DFT results

When La2Pt2O7 (space group Fd-3m) (at 600 K) is calculated with DFT-r2SCAN, the upper cut-off frequency enclosing 50% of the integrated spectral thermal conductivity κ(ω) for 100 nm grains is 74 1/cm and the upper cut-off frequency enclosing 90% of the integrated spectral thermal conductivity κ(ω) for 100 nm grains is 235 1/cm.
When Ag2CuSbS4 (space group I-42m) is calculated with DFT-r2SCAN, the rms vibrational amplitude of silver along a single axis at T = 0 K is 0.058 angstrom, the rms vibrational amplitude of copper along a single axis at T = 0 K is 0.056 angstrom, the rms vibrational amplitude of antimony along a single axis at T = 0 K is 0.039 angstrom and the rms vibrational amplitude of sulfur along a single axis at T = 0 K is 0.055 angstrom.
When monoclinic CaGa2O4 is calculated with DFT-r2SCAN, the rms vibrational amplitude of calcium along a single axis at T = 0 K is 0.051 angstrom, the rms vibrational amplitude of gallium along a single axis at T = 0 K is 0.038 angstrom and the rms vibrational amplitude of oxygen along a single axis at T = 0 K is 0.060 angstrom.
When Ti2SbP (space group P6_3/mmc) is calculated with PBEsol + spin-orbit coupling, the electron–phonon coupling constant λ is 0.13, the share of the total EPC constant due to the three lowest-frequency phonon branches is 12 %, the superconducting critical temperature Tc is 0.00 K, the Tc^aniso is 0.00 K, the γ (with electron-phonon mass enhancement) is 3.2 mJ/(K² mol of formula units) and the total density of states at EF (spin up + spin down) is 0.30 per eV per atom.
We ran r2SCAN + spin-orbit coupling on La4Se7S (space group P1) (remark: The undoped crystal's own electrons and holes change the coefficient by 10 μV/K or more up to 10¹⁹ per cm³ at 600 K and up to 10¹⁹ at 900 K, and the second set's often at heavier doping and lower temperature too. Those values hang on the gap, and on giving electrons and holes the same relaxation time. r2SCAN usually makes a gap too narrow) and found that its intrinsic charge-carrier density (ni, 300 K) is 1.9e+16 cm⁻³, its intrinsic charge-carrier density (ni, 600 K) is 1.6e+18 cm⁻³ and its intrinsic charge-carrier density (ni, 900 K) is 8.8e+18 cm⁻³.
We ran r2SCAN+rVV10 on BaSrTe4 (space group P4/nbm) (remark: without LO-TO splitting) and found that its top zone-centre optical mode is 182 1/cm.
When BaLa2Ge2S8 (space group Cc) is calculated with DFT-r2SCAN (remark: signs depend on the cell's orientation), the second-order nonlinear coefficient d11 is -7.80 pm/V, the second-order nonlinear coefficient d12 is -2.38 pm/V, the second-order nonlinear coefficient d31 is 2.06 pm/V, the second-order nonlinear coefficient d33 is 1.57 pm/V, the second-order nonlinear coefficient d32 is -0.90 pm/V and the second-order nonlinear coefficient d13 is -0.50 pm/V.
When HgZn3S4 (space group P-43m) is calculated with DFT-r2SCAN, the ω_max is 328 1/cm, the maximum ωLO(Γ) is 322 1/cm, the average phonon frequency ⟨ω⟩ is 195 1/cm, the Debye temp. (from avg. phonon frequency) is 374 K, the largest gap in the phonon spectrum is 51 1/cm and the ZPE is 36.3 meV per atom.
We ran PBEsol on HSE06 bands on mobile electrons in GeSi3 (space group P-4m2) and found that its DOS effective mass including valley degeneracy at 300 K is 0.36 m0, its effective density of states (300 K) is 0.55 ×10¹⁹ per cm³, its S (model, 1e18 cm⁻³, 300 K) is -290 μV K⁻¹, its modeled maximum power factor at 300 K is 35 μW/(cm K²), its ε_inf is 12.2 and its static dielectric constant ε0 is 12.2.
We ran DFT-r2SCAN on La2Ag2O2TeS (space group P4mm) (remark: signs depend on the cell's orientation) and found that its piezoelectric constant d15 is 8.9 pC/N, its piezoelectric constant d31 is -0.2 pC/N and its piezoelectric constant d33 is 1.9 pC/N.
We ran HSE06 + spin-orbit coupling on valence-band holes in Rb2LiAsO4 (space group Cmc2_1) (remark: The holes are so heavy that they may hop rather than move in bands, which the calculation assumes) and found that its Seebeck coefficient (1e+18 cm⁻³ doping, 900 K) is 834 μV K⁻¹, its Seebeck coefficient (1e+19 cm⁻³ doping, 900 K) is 636 μV K⁻¹, its Seebeck coefficient (1e+20 cm⁻³ doping, 900 K) is 437 μV K⁻¹ and its Seebeck coefficient (1e+21 cm⁻³ doping, 900 K) is 239 μV K⁻¹.
When Sr4SbPO (space group I4mm) is calculated with r2SCAN+rVV10, the average vibrational frequency of the strontium atoms is 113 1/cm, the average vibrational frequency of the antimony atoms is 96 1/cm, the average vibrational frequency of the phosphorus atoms is 179 1/cm and the average vibrational frequency of the oxygen atoms is 338 1/cm.
When electrons in Zn4Se3S (space group P-43m) is calculated with PBEsol on HSE06 bands, the highest phonon energy ħω_max is 37 meV.
When Ba4AlSbO8 (space group Cmmm) (600 K) is calculated with DFT-r2SCAN, the cubic-to-harmonic force ratio in percent at classical thermal displacements is 22, the four-phonon scattering as a percentage of all scattering of heat-carrying phonons is 13 and the coherence contribution to lattice thermal conductivity in percent is 20.
When KSnSb (space group P6_3mc) is calculated with r2SCAN + spin-orbit coupling (remark: The undoped crystal's own electrons and holes change the coefficient by 10 μV/K or more up to 10¹⁸ per cm³ at 600 K and up to 10¹⁹ at 900 K, and the second set's often at heavier doping and lower temperature too. Those values, of which some even have their sign reversed, hang on the gap, and on giving electrons and holes the same relaxation time. r2SCAN usually makes a gap too narrow. HSE06 gives these bands a gap of 0.64 eV), the undoped Seebeck coefficient at 300 K in the density-of-states scattering model is 503 μV K⁻¹, the undoped Seebeck coefficient at 600 K in the density-of-states scattering model is 239 μV K⁻¹ and the undoped Seebeck coefficient at 900 K in the density-of-states scattering model is 140 μV K⁻¹.
When holes in Na5ReO6 (space group C2/m) is calculated with r2SCAN + spin-orbit coupling (remark: The holes are so heavy that they may hop rather than move in bands, which the calculation assumes), the Seebeck coefficient (1e+18 cm⁻³ doping, 300 K) is 872 μV K⁻¹, the Seebeck coefficient (1e+19 cm⁻³ doping, 300 K) is 674 μV K⁻¹, the Seebeck coefficient (1e+20 cm⁻³ doping, 300 K) is 476 μV K⁻¹ and the Seebeck coefficient (1e+21 cm⁻³ doping, 300 K) is 278 μV K⁻¹.
When valence-band holes in MgSc2SnO6 (space group R3) is calculated with HSE06 + spin-orbit coupling, the Seebeck coefficient (1e+18 cm⁻³ doping, 300 K) is 798 μV K⁻¹, the Seebeck coefficient (1e+19 cm⁻³ doping, 300 K) is 599 μV K⁻¹, the Seebeck coefficient (1e+20 cm⁻³ doping, 300 K) is 402 μV K⁻¹ and the Seebeck coefficient (1e+21 cm⁻³ doping, 300 K) is 211 μV K⁻¹.
When La2TiVO6 (space group P2_1/c) is calculated with r2SCAN+U, the E_above_hull is 0.0 meV per atom and the theoretical density is 6.32 g/cc.
When Ca4Al6O12S (space group I-43m) is calculated with DFT-r2SCAN, the wavenumber ν̃ of the most intense IR line is 831 1/cm, the band strength A of the most intense IR absorption is 6111 km/mol, the summed IR intensity ΣI_IR is 13422 km/mol and the highest longitudinal-optic (LO) polar mode frequency is 910 1/cm.
When WMo3Te2Se6 (space group P3m1) is calculated with r2SCAN+rVV10 and r2SCAN, the highest longitudinal piezoelectric constant e is 0.09 C/m2, the longitudinal piezoelectric d constant maximised over direction is 0.7 pC/N, the largest shear component of the piezoelectric strain tensor is 1.3 pC/N, the absolute value of the hydrostatic piezoelectric modulus dh is 0.2 pC/N, the largest longitudinal piezoelectric voltage constant is 4.2 mV m/N and the maximum k_t² is 0.0 %.
When valence-band holes in itsiite (Ba2CaSi4B2O14) is calculated with HSE06 + spin-orbit coupling (remark: The holes are so heavy that they may hop rather than move in bands, which the calculation assumes), the largest ratio of power factor to scattering time at 300 K is 1.4 ×10¹⁰ W/(m K² s), the largest ratio of power factor to scattering time at 600 K is 3.0 ×10¹⁰ W/(m K² s) and the largest ratio of power factor to scattering time at 900 K is 3.1 ×10¹⁰ W/(m K² s).
When weberite-type La3NbO7 (space group Pnma) is calculated with DFT-r2SCAN, the rms vibrational amplitude of lanthanum along a single axis at T = 0 K is 0.034 angstrom, the rms vibrational amplitude of niobium along a single axis at T = 0 K is 0.033 angstrom and the rms vibrational amplitude of oxygen along a single axis at T = 0 K is 0.062 angstrom.
We ran DFT-r2SCAN on BaCu2Sb2 (space group P4/nmm) and found that its energy below which phonons contribute half of the electrical resistivity at 77 K is 10 meV.
When K2BeO2 (space group P21/c) is calculated with DFT-r2SCAN, the average second-order on-site IFC of K atoms is 48 N/m, the average second-order on-site IFC of Be atoms is 324 N/m and the average second-order on-site IFC of O atoms is 195 N/m.
We ran HSE06 + spin-orbit coupling on valence-band holes in Cu3NbTe3S (space group R3m) and found that its peak thermoelectric power factor per relaxation time at 300 K for a thermopower magnitude of 100 μV/K or more is 2.5 ×10¹⁰ W/(m K² s), its peak thermoelectric power factor per relaxation time at 600 K for a thermopower magnitude of 100 μV/K or more is 6.8 ×10¹⁰ W/(m K² s) and its peak thermoelectric power factor per relaxation time at 900 K for a thermopower magnitude of 100 μV/K or more is 23 ×10¹⁰ W/(m K² s).
When YNi2P2 (space group I4/mmm) is calculated with DFT-r2SCAN, the average volume per atom is 13.9 Å3/atom.
When CsPSeS2 (space group Immm) is calculated with r2SCAN+rVV10, the average second-order on-site IFC of Cs atoms is 31 N/m, the average second-order on-site IFC of P atoms is 351 N/m, the average second-order on-site IFC of Se atoms is 128 N/m and the average second-order on-site IFC of S atoms is 146 N/m.
We ran r2SCAN+rVV10 and r2SCAN on TlSbP2S6 (space group P21) (remark: signs depend on the cell's orientation) and found that its piezoelectric constant d34 is 5.3 pC/N and its piezoelectric constant d36 is -5.3 pC/N.
We ran DFT-r2SCAN on InAlF6 (space group R-3) and found that its ε_inf is 2.10, its lattice contribution to the permittivity ε_latt is 3.20, its n is 1.45, its Δn is 0.006, its sub-bandgap reflectance is 0.034 and its electronic contribution to the polarizability is 6.39 Å³ per formula unit.
We ran r2SCAN+U on TiTa2O6 (space group P4_2/mnm) (300 K) and found that its upper cut-off frequency enclosing 50% of the integrated spectral thermal conductivity κ(ω) for 100 nm grains is 94 1/cm and its upper cut-off frequency enclosing 90% of the integrated spectral thermal conductivity κ(ω) for 100 nm grains is 266 1/cm.
We ran DFT-r2SCAN on SrLaGa3O7 (space group Cmm2) and found that its first-neighbor distance r(Ga–O) is 1.80 angstrom, its first-neighbor distance r(La–O) is 2.41 angstrom and its first-neighbor distance r(Sr–O) is 2.54 angstrom.
When CmCl3 (space group P6_3/m) (600 K) is calculated with DFT-r2SCAN, the frequency at which the normalised accumulated lattice thermal conductivity reaches 50% is 37 1/cm and the frequency at which the normalised accumulated lattice thermal conductivity reaches 90% is 161 1/cm.